DFT results

## tetragonal Ir6 Ru1 V1 (#123), neutral vanadium on the Ru site, pure-element reservoirs, 32-atom supercell
r²SCAN+SOC results
remark: doubtful: it includes the strain energy of another functional's geometry
formation energy: -2.0 eV

## P4SeS5 (P1)
r²SCAN+D3(BJ) results
formation energy: -0.2 eV per atom

## tetragonal Hf1 Pd2 Zr3(110) slab (#99), film thickness 7.0 Å
DFT (r2SCAN) results
mean distance to the nearest neighbour: 2.774 Å
distance between the film's outermost nuclei: 4.769 Å
shortest distance between two atoms: 2.659 Å

## orthorhombic Ge1 S2 (#43), Ge-site Co (Co_Ge) (site 1 of 2), 1/12 substitution
DFT (r2SCAN) results
substitution energy: 1.8 eV